Computed values

Formula	Space group	System	Method	Work function φ [eV]
Ti₂NbN₃	P4/nmm	(111) face	r2SCAN	2.90
LaNiPdP₂	P4/nmm	(100) face, no spin	r2SCAN	3.92
L12 Pt₃Cd	-	(211) face	r2SCAN	4.96
VW	Fd3̄m	(221) face	r2SCAN	4.30
Pt₃Bi₂Sb	Cmcm	(110) face	PBEsol	4.49
RaRh₂P₄	I4/mmm	(211) face	r2SCAN	3.78
YCo3GeB	P6/mmm	(10-11) surface	r2SCAN	3.92
BaCuH	P6₃/mmc	(101̄2) face	r2SCAN	2.15
Co₂₃OsPt₈	Amm2	(010) face	r2SCAN	4.87
ZrNi₄Sb₂	P4₂/mnm	(310) face, no spin	LDA	4.42
pyrochlore Tl₂Mn₂O₇	-	(211) face	r2SCAN	5.49
Co₃Ni	Pm3̄m	(221) face	r2SCAN	4.64